DFT results

## monoclinic rubidium silver zirconium telluride (RbAgZrTe$_3$) in P2$_1$/m
HSE06 hybrid DFT results
calculated direct band gap: 0.72 eV

## hexagonal potassium tin arsenide (KSnAs) in P6$_3$mc
DFT (PBE) results
ΔE$_f$: -0.39 eV/atom

## monoclinic manganese chromium oxide (Mn$_3$CrO$_8$) in P2/m
r2SCAN+U results
magnetic moment per atom: 0.42 μB/atom

## tetragonal sodium gallium hydride (NaGaH$_4$) in I4$_1$/a
r2SCAN meta-GGA results
ΔE$_f$: -0.15 eV/atom